| Crystal | Space group | Method | Highest polar longitudinal frequency [cm-1] |
|---|---|---|---|
| alpha-sodium aluminium hydride | - | DFT-r2SCAN | 1795 |
| Zn2NiAsO6 | C2/c | r²SCAN+U and HSE06 | 788 |
| strontium zinc oxide (SrZnO2) | Pna2_1 | DFT-r2SCAN | 587 |
| CrSnRuO6 (chromium tin ruthenium oxide) | P4_2nm | PBEsol+U | 721 |
| Ba4MnRuO8 | Cmmm | r²SCAN+U and HSE06 | 641 |
| As2 Mg1 Se4 | R-3m | r²SCAN and r²SCAN+rVV10 | 310 |
| SrSnVO5 (strontium tin vanadium oxide) | C2/c | r²SCAN+U and HSE06 | 841 |
| B2 Ni1 O6 Pd1 | R-3 | r²SCAN+U and HSE06 | 1356 |
| NiMnSc2O6 | P21/c | r²SCAN+U and HSE06 | 760 |
| ZnGa2Te2S2 | P1 | r²SCAN and r²SCAN+rVV10 | 362 |
| CrSiSe3 | R-3 | r²SCAN+rVV10 and PBEsol+U | 442 |
| tungsten dinitride (WN2) | P6_422 | DFT-r2SCAN | 1079 |